Calculated properties

SCAN run on PdAsN (space group P213) (remark: doubtful: it includes the strain energy of another functional's geometry) finished: enthalpy of mixing ΔH_mix from the Pa3̄ end members PdN₂ and PdAs₂ = 110.2 meV/atom